First-principles data

- amorphous InGaZnO4 (cooled at 270 K/ps), O atom (neighbours Zn at 1.87 Å (which has 4 O), Zn at 1.98 Å (5 O), In at 2.08 Å (6 O), In at 2.22 Å (6 O)), defect-free, quenched sample 3, 1 eV broadening, energy scale calibrated to ZnO's measured peak: LAK with a full core hole on r2SCAN geometries (remark: not checked against measurements; a learned potential made the glass) peak cross-section of the O K-edge absorption (1st of 2 peaks) 1.23 Mb, peak cross-section of the O K-edge absorption (2nd of 2 peaks) 0.87 Mb